cubic Be3Mn4Si3O12Se in P-43n, no. 218
functional: r²SCAN
remark: not the ground state
average volume per atom: 12.6 Å³/atom

monoclinic ZrSnSe4 in P2_1/m, no. 11
functional: PET-OMAD-S+D3(BJ) (machine-learned potential)
average volume per atom: 23.4 Å³/atom